Formula	Symmetry	System	Functional	Remark	Result	experiment
Ta2RuNiSi2 (11-20) surface	R3m	4.1 Å thin film	HSE	-	CBM depth below vacuum 4.13 eV	-
RuPdGa2	-	(110) film, about 9 Å thick	GGA-PBEsol	-	lattice parameter a 4.311 Å; lattice constant b 5.934 Å; average nearest-neighbor distance 2.546 Å; distance between the outermost atomic planes 6.648 Å	-
reidite (ZrSiO4)	I41/a	-	GW (G₀W₀@r²SCAN)	-	calculated widest band gap in the vicinity of the Fermi level 6.292 eV; calculated E_gap (HOMO-LUMO) 6.292 eV	ZrSiO4 (amorphous): band gap 6.0 eV
TaRuAu (110) surface	I4mm	11.7 Å thin film	WC	-	work function φ 4.85 eV	-
LuCuO3 (100) surface	Pnma	6.1 Å thin film	r²SCAN	-	ionization potential (IP) 6.30 eV	-
ordered In0.5Al0.5P0.25Sb0.75	Cmm2	-	r²SCAN	-	E_f -0.27 eV/atom	-
AgBS2	R3c	-	GGA-PBEsol	-	⟨ε∞⟩ 6.024; strong-absorption onset (α = 10 μm⁻¹) 2.301 eV; reflectivity R(λ = 589 nm) 27.26 %; 589 nm refractive index 3.157; extinction coefficient κ (λ = 589 nm) 0.283; 193 nm refractive index 2.166	-
Na3Ca2TaO6	Fddd	-	GGA-PBEsol	-	E_f -2.59 eV/atom	-
Fe4Pt3Pd2	C2/m	-	SevenNet-l3i5 (machine-learned potential)	doubtful: it relaxed to a cell whose proportions differ from the given one's by over 8%	G_Hill 59.46 GPa; VRH Young's modulus 162.3 GPa; Poisson's ratio (Hill) 0.365; longitudinal wave speed cL in a polycrystal 4.555 km/s; transverse elastic wave velocity in the polycrystal 2.100 km/s; Debye temperature from elastic wave velocities 292.4 K	-
NbMo11Al4	Amm2	neutral Mo vacancy (site 5 of 6), 32-atom cell, from the pure elements	GGA-PBEsol	-	defect formation energy 3.85 eV	-
Hf2MnIr	Fm-3m	-	MS-B86bl	doubtful	density of states within about 0.4 eV of the Fermi energy 0.278 states/eV per atom	-
MgZrAg (100) surface	P4/nmm	11.5 Å thin film	r²SCAN	-	E_surf 1.42 J/m^2	-
RuPt4Pd3 (100) surface	I4/mmm	9.7 Å thin film	mBEEF	-	work function φ 5.40 eV	-
Ti3V	-	(110)-oriented slab, about 11 Å thick, with tantalum in place of the outermost titanium	MGGAC	-	density of states within about 0.2 eV of the Fermi energy 1.510 states/eV per atom	-
La5YIn6	Immm	-	r²SCAN	-	density of states within about 0.4 eV of the Fermi energy 0.614 states/eV per atom	-
HfTi4C2N3	C2/m	-	r²SCAN+SOC	-	density of states within about 0.4 eV of the Fermi energy 0.319 states/eV per atom	-
TaNbO5	Cm	-	GGA-PBEsol	-	mean atomic volume 17.7 Å³ per atom	-
orthorhombic ZnGeN2	Pna21	point defect Si_N (site 1 of 2), 1 of 16 replaced	PBEsol+D3(BJ)	-	net magnetic moment of the simulation cell (spin only) 0.999 μB; largest single-site spin moment (m_max) 0.198 μB	-
ZrMoO4	I41/amd	(110) surface, 7.0 Å film	HSE	-	CBM depth below vacuum 2.19 eV	-
Ru5Ni3 (11-20) surface	P3m1	5.3 Å thin film	GGA-PBEsol	-	work function φ 4.55 eV	-
ordered In0.75Ga0.25As (11-20) surface	P3m1	8.4 Å thin film	GGA-PBEsol	-	CBM depth below vacuum 3.98 eV	-
Hf3Zr3TaN8	R-3m	-	r²SCAN+SOC	-	density of states within about 0.4 eV of the Fermi energy 0.279 states/eV per atom	-
Ti5In	P-62m	-	BEEF-vdW	-	density of states within about 0.2 eV of the Fermi energy 0.961 states/eV per atom	-
SrMoO4	C2/c	point defect Te_Mo, 1 of 4 replaced	r²SCAN	-	calculated widest band gap in the vicinity of the Fermi level 3.934 eV; calculated E_gap (HOMO-LUMO) 3.934 eV	-
Y3Sb2S	P-3m1	-	PET-OMat-S (machine-learned potential)	-	mean atomic volume 26.8 Å³ per atom	-
NiB (110) surface	I41/amd	5.2 Å thin film	TM	doubtful: it includes the strain energy of another functional's geometry	E_surf 2.21 J/m^2	-
CoCu5Al4 (010) surface	C2/m	4.0 Å thin film	r²SCAN	-	spin polarization ratio near the Fermi energy -11.07 %; largest single-site spin moment (m_max) 1.764 μB	-
Hf4MnFe3 (110) surface	P4/mmm	8.8 Å thin film	r²SCAN	-	magnetization M 0.60 μ_B/atom	-
WPd3Au	Cm	-	GGA-PBEsol	-	reflectivity R(λ = 589 nm) 64.51 %; 589 nm refractive index 5.282; extinction coefficient κ (λ = 589 nm) 4.479; 193 nm refractive index 1.169; extinction coefficient κ (λ = 193 nm) 1.837	-
rhombohedral Ni3Se2	R32	(0001) surface, 9.5 Å film	v2-sregTM	-	work function φ 5.26 eV	-
Mg3Au4Sn	Im-3m	-	r²SCAN	-	lattice parameter a 6.653 Å	-
W2Ir3Zn	P4/mmm	-	rev-vdW-DF2	doubtful	density of states within about 0.4 eV of the Fermi energy 0.473 states/eV per atom	-